{"formula": "Ta", "sg": "P4₁32", "xc": "DFT (r2SCAN)", "bulk modulus [GPa]": 196, "measured": "Ta (bcc, Im-3m): bulk modulus 194 GPa (ultrasonic)"}
{"formula": "RaSnO3", "sg": "P63/mmc", "xc": "r2SCAN+rVV10", "bulk modulus [GPa]": 119}
{"formula": "SnRuTc₂Zr₄Ba", "sg": "P4/nmm", "xc": "DFT (r2SCAN)", "bulk modulus [GPa]": 64}
{"formula": "Al₃Be₂Cu₅Y₂", "sg": "Pmmn", "xc": "DFT (r2SCAN)", "bulk modulus [GPa]": 112}
{"formula": "Rh₂As", "sg": "Fm-3m", "xc": "DFT (r2SCAN)", "bulk modulus [GPa]": 211}
{"formula": "MoTa₃PtBi₁₁O₂₈", "sg": "P1", "xc": "DFT (r2SCAN)", "bulk modulus [GPa]": 86}
{"formula": "Cr₈PtPb₇O₃₂", "sg": "P1", "xc": "DFT (r2SCAN)", "bulk modulus [GPa]": 39}
{"formula": "Tc₂₃Ti₃Si₃", "sg": "R3m", "xc": "DFT (r2SCAN)", "bulk modulus [GPa]": 277}
{"formula": "Ti₃BO", "sg": "Cmcm", "xc": "DFT (r2SCAN)", "bulk modulus [GPa]": 206}
{"formula": "Ca2TiSnO6", "sg": "P21/c", "xc": "DFT (r2SCAN)", "bulk modulus [GPa]": 179}
{"formula": "Bi₂HgNb₅Ta₁₀", "sg": "P4/mmm", "xc": "DFT (r2SCAN)", "bulk modulus [GPa]": 84}
{"formula": "V5ReSi2", "sg": "P-4b2", "xc": "DFT (r2SCAN)", "bulk modulus [GPa]": 220}
{"formula": "Cu₅TeS₃", "sg": "R3m", "xc": "DFT (r2SCAN)", "bulk modulus [GPa]": 81}
{"formula": "HfScN₂", "sg": "R-3m", "xc": "DFT (r2SCAN)", "bulk modulus [GPa]": 244}
{"formula": "MoSiO₅", "sg": "Pnma", "xc": "r2SCAN+U+rVV10", "bulk modulus [GPa]": 56}
{"formula": "NiY₂Lu", "sg": "Pnma", "xc": "DFT (r2SCAN)", "bulk modulus [GPa]": 54}